Calculated properties

[DFT (PBEsol)] SrCuSe2 [Cmcm], +2.4% biaxial strain in the (001) plane, other dimensions held: electronic DOS in a window of about ±0.2 eV centered on the Fermi energy = 0.144 states/eV per atom, ΔE vs. the undeformed cell = 8.444 meV atom⁻¹, direction-averaged in-plane stress σ_ip (positive for tension) = 2.161 GPa
[TASK] Ga3Al2N3Sb2 [Cm]: electronic DOS in a window of about ±0.2 eV centered on the Fermi energy = 0.084 states/eV per atom